Simulation summary

Q: What does r2SCAN+rVV10 give for monoclinic PdTeO3 [P2_1/m] (+1% equibiaxial strain in (001))?
A: The median energy of optical excitations is 5.326 eV, the strain energy is 0.254 meV/atom and the average in-plane stress (tensile positive) is 0.453 GPa.

Q: What does r2SCAN give for MgHfF6 [P-31c]?
A: The median energy of optical excitations is 14.23 eV.

Task: estimate the HSE06+BSE result for MoSe2 [P-6m2].
Answer: median energy of optical excitations 3.686 eV

Q: What does PBEsol give for tetragonal Mg2SnSiN4 [I-42m] (+0.5% [001] uniaxial strain)?
A: The median energy of optical excitations is 6.758 eV, the strain energy is 0.139 meV/atom and the σ (uniaxial, tension positive) is 0.828 GPa.

Task: estimate the G0W0+BSE result for orthorhombic B4BiAsSb2 [Amm2] (+0.8% equibiaxial strain in (001)).
Answer: median energy of optical excitations 4.657 eV

Task: estimate the r2SCAN result for triclinic LaY5Sc2O12 [P1] (external pressure of 9 GPa).
Answer: median energy of optical excitations 9.515 eV

Q: What does TASK give for beta-stannous sulfide [Cmcm]?
A: The median energy of optical excitations is 3.717 eV.

Task: estimate the EV93 result for Pb2Zn2SeTe3 [P-4m2] (at 3 GPa) (remark: doubtful: so small a gap may close between the k-points).
Answer: median energy of optical excitations 3.581 eV

Task: estimate the PBEsol result for ilmenite-type zinc tin trioxide [R-3].
Answer: median energy of optical excitations 7.972 eV

Q: What does evGW0@r2SCAN give for rhombohedral WTeO6 [R-3]?
A: The median energy of optical excitations is 7.379 eV.

Q: What does r2SCAN give for monoclinic NaHg2InS4 [Cm] (same cell size and shape as AgHg2InS4)?
A: The median energy of optical excitations is 5.090 eV.

Task: estimate the PBEsol result for BaYCuTe3 [Cmcm].
Answer: median energy of optical excitations 3.652 eV